First-principles data

With r2SCAN meta-GGA, we obtain for orthorhombic LaYAu2 (space group Amm2) a L* (CIELAB colour) of 81, an a* of -2, a CIELAB b* (+ yellow, − blue) of 14 and a C* value in CIELAB color space of 14.

With r2SCAN meta-GGA, we obtain for tetragonal Mn5NiRh4 (space group P4/mmm) a L* (CIELAB colour) of 78, an a* of 3, a CIELAB b* (+ yellow, − blue) of 10 and a C* value in CIELAB color space of 10.

Calculations on tetragonal UTc2Cu (space group P4/mmm) with r2SCAN meta-GGA yield a L* (CIELAB colour) of 84, an a* of -1, a CIELAB b* (+ yellow, − blue) of 2 and a C* value in CIELAB color space of 2.

Calculations on CoRh3Ga2 (space group P4/mmm) with r2SCAN meta-GGA yield a L* (CIELAB colour) of 78, an a* of -1, a CIELAB b* (+ yellow, − blue) of -2 and a C* value in CIELAB color space of 3.

Calculations on Ca2MoNi3P4 (space group P-4m2) with r2SCAN meta-GGA yield a L* (CIELAB colour) of 75, an a* of 4, a CIELAB b* (+ yellow, − blue) of 5 and a C* value in CIELAB color space of 6.

With r2SCAN meta-GGA, we obtain for Sc2ZrN3 (space group P-3m1) a L* (CIELAB colour) of 38, an a* of 45, a CIELAB b* (+ yellow, − blue) of -21 and a C* value in CIELAB color space of 50.

Calculations on tetragonal Sc6NiRu (space group I4/mmm) with r2SCAN meta-GGA yield a L* (CIELAB colour) of 71, an a* of 4, a CIELAB b* (+ yellow, − blue) of -1 and a C* value in CIELAB color space of 4.

Calculations on rhombohedral YAu4Zn2Al (space group R-3m) with r2SCAN meta-GGA yield a L* (CIELAB colour) of 85, an a* of -1, a CIELAB b* (+ yellow, − blue) of 0.00 and a C* value in CIELAB color space of 1.